DFT results

Task: estimate the PBEsol on HSE06 geometries result for the model's 3 As atoms bonded to one As, one Ga and one In in the In0.5Ga0.5As in a stack of Al2O3 on As-terminated In0.5Ga0.5As(001) (remark: atoms' shifts narrowly missed their lab check; one small model of the interface; the alloy is an ordered stand-in).
Answer: mean initial-state As 3d binding-energy shift (relative to the mean line inside the In0.5Ga0.5As) 0.04 eV, lowest initial-state As 3d binding-energy shift (relative to the mean line inside the In0.5Ga0.5As) -0.16 eV and highest initial-state As 3d binding-energy shift (relative to the mean line inside the In0.5Ga0.5As) 0.22 eV

Q: What does PBEsol on HSE06 geometries give for the model's 8 As atoms bonded to three Ga and one Hf in the GaAs in a stack of HfO₂ on (110) GaAs (remark: atoms' shifts narrowly missed their lab check; one small model of the interface)?
A: The mean initial-state As 3d binding-energy shift (relative to the mean line inside the GaAs) is -0.33 eV, the lowest initial-state As 3d binding-energy shift (relative to the mean line inside the GaAs) is -0.58 eV and the highest initial-state As 3d binding-energy shift (relative to the mean line inside the GaAs) is -0.10 eV.

Q: What does PBEsol on HSE06 geometries give for the model's 40 As atoms bonded to four Al in the AlAs in a stack of AlAs coherently grown on (001)-oriented GaAs (remark: atoms' shifts narrowly missed their lab check; one small model of the interface; includes this model's interface dipole)?
A: The mean initial-state As 3d binding-energy shift (relative to the mean line inside the GaAs) is -0.34 eV, the lowest initial-state As 3d binding-energy shift (relative to the mean line inside the GaAs) is -0.35 eV and the highest initial-state As 3d binding-energy shift (relative to the mean line inside the GaAs) is -0.33 eV.